DFT (r2SCAN) gives B2 InPd (biaxial ε_∥ = +2.4%, (110) plane) an optical reflectivity at a wavelength of 589 nm of 48.30 %, a refractive index n (λ = 589 nm) of 1.825, a k at 589 nm of 2.478 and a k at 193 nm of 2.176. DFT-PBEsol gives Ca3In3Sn2VO14 [P321] an optical reflectivity at a wavelength of 589 nm of 18.13 %, a refractive index n (λ = 193 nm) of 1.751, a k at 193 nm of 0.730 and an absorption edge at α = 10 μm⁻¹ of 2.555 eV. DFT (r2SCAN) predicts that Cu2SrSiTe4 [I222] has an optical reflectivity at a wavelength of 589 nm of 31.03 %, a refractive index n (λ = 589 nm) of 3.432, a k at 589 nm of 0.512, a refractive index n (λ = 193 nm) of 1.534 and a k at 193 nm of 2.122. DFT-PBEsol gives In8As7Sb [R3] an optical reflectivity at a wavelength of 589 nm of 51.21 %, a refractive index n (λ = 589 nm) of 4.607, a k at 589 nm of 2.517, a refractive index n (λ = 193 nm) of 0.901 and a k at 193 nm of 2.315. OFR2 predicts that SnCd3S3Te [Amm2] has an optical reflectivity at a wavelength of 589 nm of 35.11 %, a refractive index n (λ = 589 nm) of 3.258, a k at 589 nm of 1.397, a refractive index n (λ = 193 nm) of 1.364 and a k at 193 nm of 1.637. DFT (r2SCAN) gives AsAlNSb [P3m1] (using the InAlNSb cell parameters) an optical reflectivity at a wavelength of 589 nm of 42.34 %, a refractive index n (λ = 589 nm) of 2.642, a k at 589 nm of 2.250, a refractive index n (λ = 193 nm) of 1.196 and a k at 193 nm of 2.254. DFT (LDA) predicts that SnZnAg2STe3 [Cm] has an optical reflectivity at a wavelength of 589 nm of 29.54 %, a refractive index n (λ = 589 nm) of 3.159, a k at 589 nm of 0.796, a refractive index n (λ = 193 nm) of 1.446 and a k at 193 nm of 2.084. DFT (r2SCAN) gives Cr4Mo3 [C2/m] (+2.25% biaxial strain in the (001) plane) an optical reflectivity at a wavelength of 589 nm of 63.94 %, a refractive index n (λ = 589 nm) of 4.151 and a refractive index n (λ = 193 nm) of 0.794. SCAN+rVV10 gives PbFeBa2S6 [P4/mmm] an optical reflectivity at a wavelength of 589 nm of 40.86 %, a refractive index n (λ = 589 nm) of 1.632, a k at 589 nm of 2.027, a refractive index n (λ = 193 nm) of 1.788 and a k at 193 nm of 1.498. DFT-PBEsol gives GaCu2AgS4 [Pmn21] an optical reflectivity at a wavelength of 589 nm of 5.104 %, a refractive index n (λ = 589 nm) of 1.477, a k at 589 nm of 0.300, a refractive index n (λ = 193 nm) of 2.285 and a k at 193 nm of 1.551. SCAN predicts that molybdenum(III) chloride [Pm-3m] (under an applied pressure of 0.5 GPa) has an optical reflectivity at a wavelength of 589 nm of 21.77 %, a refractive index n (λ = 589 nm) of 0.409, a k at 589 nm of 0.324, a refractive index n (λ = 193 nm) of 1.963 and a k at 193 nm of 1.518. SOGGA predicts that NbHfCa2Se6 [P4/mmm] has an optical reflectivity at a wavelength of 589 nm of 36.08 %, a refractive index n (λ = 589 nm) of 2.421, a k at 589 nm of 1.857, a refractive index n (λ = 193 nm) of 1.569 and a k at 193 nm of 1.697.